Computed values

Crystal	Symmetry	System	Theory	Remark	Result	observed
calcium nickel silicide Ca₂Ni₃Si₆	Cmmm	-	r²SCAN	-	energy of formation -0.56 eV/atom	-
PbGeTe₂	R3m	-	r²SCAN	-	net moment 0.00 μB/atom	-
CaSi(OH)₆	R3	compare: mixture	GGA-PBE	-	volume in PBE 8.72 Å³ per atom; formation energy in PBE -1.652 eV per atom	-
TmPO₄	I4₁/amd	-	r²SCAN	4f moments left out	net moment 0.00 μB/atom	-
Fe-Ir compound FeIr	I4₁/amd	-	r²SCAN	-	volume 13.2 Å³/atom	-
Ba-Al compound Ba₇Al₁₃	P3̄m1	-	r²SCAN	-	energy of formation -0.27 eV/atom	-
potassium iron fluoride K₂FeF₅	C2/m	-	GGA-PBE	-	largest atomic moment 3.84 μB; magnetisation 0.00 T; lead of parallel spins over the best other order -66 meV per magnetic atom	K2FeF5 (Pna21): ordered moment 3 μB (for Fe, extrapolated to 0 K)
lithium erbium yttrium telluride Li₂ErYTe₄	R3̄m	-	r2SCAN+rVV10	-	energy of formation -1.52 eV/atom	-
Si₇P₃H₁₃	R3	-	r²SCAN	-	computed least direct gap 4.43 eV	-
Mg-Co-Ni compound MgCoNi	Amm2	-	r²SCAN	-	volume 13.0 Å³/atom	-
rubidium copper zinc sulfide RbCuZnS₂	I4̄m2	-	r2SCAN+rVV10	-	energy of formation -0.92 eV/atom	-
Mn-Ga-Al compound Mn₃Ga₂Al	Cmmm	-	GGA-PBE	-	density 6.87 g/cm³; energy above competing phases 31 meV/atom; cohesive energy 3.56 eV/atom; states at Fermi level 0.48 per eV per atom	-